Crystal; Symmetry; Case; Functional; Result
IrPtSn4; #123; -0.8% biaxial strain in the (001) plane; r²SCAN; calculated bandgap 0.00 eV
MgHg2ZnTeS3; #8; -; r²SCAN; V/N 25.6 Å³ per atom